{"formula": "gas-phase dissociative ionization e⁻ + BMe2(OAc) → BMe2⁺ + OAc + 2 e⁻", "xc": "r2SCAN-D4//ωB97X-D3(BJ)", "remark": "not checked against measurements", "thermodynamic threshold (T = 0 K) [eV]": 11.33}
{"formula": "gas-phase dipolar dissociation e⁻ + CF2BrCF2Br → CF2Br⁺ + CF2Br⁻ + e⁻", "case": "parent molecule: 1,2-dibromotetrafluoroethane", "xc": "B2GP-PLYP-D3(BJ)//ωB97X-D3(BJ)", "remark": "not checked against measurements", "thermodynamic threshold (T = 0 K) [eV]": 9.80}
{"formula": "gas-phase dissociative ionization e⁻ + Sb(vinyl)3 → Sb(vinyl)2 + C2H3⁺ + 2 e⁻", "xc": "CCSD(T)//ωB97X-D3(BJ)", "remark": "not checked against measurements", "thermodynamic threshold (T = 0 K) [eV]": 11.36}
{"formula": "the gas-phase dissociative electron attachment e⁻ + Sn(allyl)Me3 → Sn(allyl)Me2 + CH3⁻", "xc": "ωB97M-V//ωB97X-D3(BJ)", "remark": "not checked against measurements", "thermodynamic threshold (T = 0 K) [eV]": 2.90}
{"formula": "gas-phase dissociative electron attachment e⁻ + InMe(O2CH) → InMe + O2CH⁻", "xc": "PBE0-D3(BJ)//ωB97X-D3(BJ)", "remark": "not checked against measurements", "thermodynamic threshold (T = 0 K) [eV]": -0.44}
{"formula": "gas-phase dissociative ionization e⁻ + Zn(OtBu) → Zn⁺ + OtBu + 2 e⁻", "xc": "PBE0-D3(BJ)//ωB97X-D3(BJ)", "remark": "not checked against measurements", "thermodynamic threshold (T = 0 K) [eV]": 10.52}
{"formula": "gas-phase dissociative electron attachment e⁻ + GeMe3(O2CH) → GeMe3⁻ + O2CH", "xc": "B2GP-PLYP-D3(BJ)//ωB97X-D3(BJ)", "remark": "not checked against measurements", "thermodynamic threshold (T = 0 K) [eV]": 3.59}
{"formula": "gas-phase dissociative electron attachment e⁻ + Ti(NMe2)(OH) → Ti(OH)⁻ + NMe2", "xc": "ωB97M-V//ωB97X-D3(BJ)", "remark": "not checked against measurements", "thermodynamic threshold (T = 0 K) [eV]": 2.74}
{"formula": "dissociative electron attachment to gas-phase HfCl2Br2 yielding HfClBr2⁻ + Cl", "xc": "B2GP-PLYP-D3(BJ)//ωB97X-D3(BJ)", "remark": "not checked against measurements", "thermodynamic threshold (T = 0 K) [eV]": 3.91}
{"formula": "gas-phase dissociative electron attachment e⁻ + In(hmds) → In + hmds⁻", "case": "hmds: bis(trimethylsilyl)amido", "xc": "PBE0-D3(BJ)//ωB97X-D3(BJ)", "remark": "not checked against measurements", "thermodynamic threshold (T = 0 K) [eV]": 0.96}
{"formula": "gas-phase ion-pair formation e⁻ + ScCl2(OEt) → ScCl(OEt)⁺ + Cl⁻ + e⁻", "xc": "PBE0-D3(BJ)//ωB97X-D3(BJ)", "remark": "not checked against measurements", "thermodynamic threshold (T = 0 K) [eV]": 7.93}
{"formula": "the gas-phase dissociative electron attachment e⁻ + ZrCl → Zr⁻ + Cl", "xc": "B2GP-PLYP-D3(BJ)//ωB97X-D3(BJ)", "remark": "not checked against measurements; a ground state's spin is unsure; an atom's spin-orbit lowering may be too small", "thermodynamic threshold (T = 0 K) [eV]": 4.43}